Simulation summary

a-InGaZnO4 obtained at a quenching rate of 270 K ps⁻¹, O atom (neighbours Ga at 1.87 Å (which has 4 O), Zn at 2.01 Å (4 O), Zn at 2.08 Å (4 O), In at 2.30 Å (6 O)), sample 5, generated by quenching, no defect introduced, smeared by 1 eV, energy axis anchored to the peak position measured for ZnO; LAK with a full core hole on r2SCAN geometries (remark: such values missed their lab check; a learned potential made the glass); rising-edge energy at 0.25 Mb in the O K-edge absorption spectrum: 532.47 eV; center of gravity of the O K-edge absorption from 528 to 548 eV: 538.22 eV; O K-edge absorption peak energy (single peak): 535.2 eV